{"compound": "amorphous WO3 with an OH density of 4.1 nm⁻², as a model of native W oxide", "system": "reaction Ru(EtCp)2 → C14H17Ru* + H* (by C-H scission; Ru(EtCp)2 = bis(ethylcyclopentadienyl)ruthenium), cell footprint 1.46 nm²", "method": "HSE06-D3(BJ)//r2SCAN+rVV10", "remark": "r2SCAN+rVV10 missed its lab check on barriers; a higher saddle may lie on the way; an unconfirmed saddle; its electronic state is in doubt; one patch of a glass that a learned potential made", "ETS relative to the separated reactants [eV]": 0.51}
{"compound": "(111) twin boundary in MnP-type NiSi with interstitial carbon", "system": "2.63 at/nm² of solute", "method": "r2SCAN", "nearest-neighbor C-Si distance (shortest) [Å]": 1.90, "nearest-neighbor C-Ni distance (shortest) [Å]": 1.99, "q_Bader(C solute) [e]": -1.94, "solute-induced expansion normal to the boundary (relative to the clean boundary) [Å]": 0.05}
{"compound": "gaseous MoCl5(NHtBu)", "system": "name: (tert-butylamido)pentachloromolybdenum", "method": "ωB97M-V//ωB97X-D3(BJ)", "weight of N-centered 2p orbitals in the vertical-ionization hole orbital [%]": 41, "weight of Cl-centered 3p orbitals in the vertical-ionization hole orbital [%]": 39, "weight of Mo-centered 4d orbitals in the vertical-ionization hole orbital [%]": 9, "weight of C-centered 2p orbitals in the vertical-ionization hole orbital [%]": 8, "RMS radius of the vertically ionized orbital [Å]": 2.2}
{"compound": "O vacancy near the interface of orthorhombic Hf0.5Zr0.5O2(100) on amorphous SiO2", "system": "0.3 Å into the orthorhombic Hf0.5Zr0.5O2 from interface 1, total charge 0, reaction: the O vacancy + H2 → 2 H on its cations", "method": "r2SCAN", "remark": "one path at one site in one model; the bonds that change differ from those named; the reactants have a lower arrangement; not checked against measurements", "ΔE‡ (forward) [eV]": 0.89, "energy of reaction (final minus initial state) [eV]": -0.83}
{"compound": "Al impurity replacing Hf at the 180° DW on (100) in the polar o-phase (Pca2_1) of HfO2", "system": "with the tetragonal pattern reversed and the polar layers in register, charge -1, defect at (0, 0, 0) of the non-polar parent's cell, one defect per 51 Å² of wall, wall moving with oxygen crossing the cation plane", "method": "PBEsol on r2SCAN+rVV10 geometries", "remark": "not checked against measurements", "domain-wall motion barrier without the defect, for the same wall area [eV]": 0.103}
{"compound": "monoclinic ZrO2, space group P21/c, with Y on 6.25% and Nb on 6.25% of cation sites", "system": "unstressed, disorder represented by a single Zr28Y2Nb2O64 quasirandom cell", "method": "HSE06", "remark": "not checked against measurements", "ε∞ (mean)": 4.54}
{"compound": "gas-phase electron-impact dissociative ionization XeF + e⁻ → F⁺ + Xe + 2e⁻", "method": "r2SCAN-D4//ωB97X-D3(BJ)", "remark": "not checked against measurements", "0 K thermochemical threshold energy [eV]": 18.04}
{"compound": "the reaction Mo(NH)Cl* → MoCl* + NH* on Mo/N-terminated β-Mo2N(001)", "method": "RPBE//rev-vdW-DF2", "Ea from the adsorbed reactant [eV]": 1.21}
{"compound": "the gas-phase dissociation Mo(CO)2(N2) → Mo(CO)2 + N2", "method": "CCSD(T)//ωB97X-D3(BJ)", "remark": "not checked against measurements; some of this molecule's thresholds have a large triples correction; a ground state's spin is unsure", "bond dissociation energy at 0 K [eV]": 1.26}
{"compound": "low-density non-crystalline InGaZnO4 (mass density 4.75 g/cm³)", "system": "Ga atom (bonded to 4 O at 1.82 to 1.87 Å) (the higher in coupling of 2 such), defect-free, melt-quenched sample 5", "method": "r2SCAN with semicore states", "remark": "such values missed their lab check; a learned potential made the glass", "gallium-71 quadrupolar coupling C_Q [MHz]": -5.5}
{"compound": "wurtzite GaN with Y on 33.3% of the cation sites", "system": "(0001) film at +2% biaxial strain, one quasi-random Ga32Y16N48 cell, single domain", "method": "r2SCAN", "remark": "not checked against measurements", "elastic modulus C11 [GPa]": 220, "elastic modulus C12 [GPa]": 112, "elastic modulus C13 [GPa]": 105, "elastic modulus C33 [GPa]": 200, "elastic modulus C44 [GPa]": 73}
{"compound": "H2 adsorbed on Mo(110) precovered with 3.6 Br per nm²", "system": "1.12 nm² cell", "method": "r2SCAN+rVV10//rev-vdW-DF2", "remark": "the same calculation in rev-vdW-DF2 missed its lab check on clean surfaces; it may split as it lands", "adsorption energy difference from the bare surface (positive if weaker) [eV]": 0.05}